DFT results

| Crystal | Symmetry | Functional | Theoretical single-spin-channel band gap [eV] |
|---|---|---|---|
| Rb4NaHg3F12 | Im-3m | HSE06 hybrid DFT | 3.85 |